Formula, Case, Theory, Remark, Result
stack of two oppositely oriented ZrSe2 monolayers halfway between the AbC AcB and AbC BaC arrangements, "at -2% biaxial strain, sites lettered from the bottom, anions in capitals", r2SCAN+rVV10, not checked against measurements, stacking energy with respect to AbC AcB 12.59 meV per unit cell; perpendicular distance between facing atomic planes of neighbouring layers 3.240 Å
a-InGaZnO (In:Ga:Zn = 1:3:6), "O atom (bonded to 1 Ga and 2 Zn; 2.77 Å from the defect) at interstitial H (charge -1; as H on metal; nearest metals Zn at 1.6 Å, Zn at 1.7 Å, Ga at 2.3 Å, Zn at 2.9 Å and Zn at 3.0 Å)", HSE06 on r2SCAN geometries, such values missed their lab check; a learned potential made the glass; usually not the lowest form at this charge, C_Q (e²qQ/h) of ¹⁷O 4.97 MHz
aqueous-phase ring-opening Si–O cleavage by H3PO4 at the Si(OH)2-O linkage of Si(OH)2O(SiH2O)2 (a cluster model of strained SiO2), "3 further explicit waters, etchant at 1 mol/L, associative path", r2SCAN-D4/SMD//B3LYP-D4, this method missed its lab check, "ΔG‡ at 25 °C (maximum rise in G from the reactants or any prior minimum) 63.7 kJ mol⁻¹; log₁₀(k_TST/s⁻¹) per bond (25 °C, [etchant] = 1 M) 1.6"
amorphous HfO2 with 6.7 OH/nm², "bis(ethylcyclopentadienyl)ruthenium adsorbed on a full inhibitor layer of (dimethylamino)trimethylsilane (bound by SiMe3(NMe2) + H* → SiC3H9* + C2H7N; 2.5 per nm²), less one molecule per cell,, 1.19 nm² cell", transition-state theory on rev-vdW-DF2//r2SCAN+rVV10, not checked against measurements; one patch of a glass that a learned potential made; with estimated vibrations, Arrhenius activation energy for molecular desorption (250 °C) 0.80 eV; log10(k_des/s⁻¹) for molecular desorption at 150 °C 8.7; log10(k_des/s⁻¹) for molecular desorption at 250 °C 10.6; log10(k_des/s⁻¹) for molecular desorption at 350 °C 11.8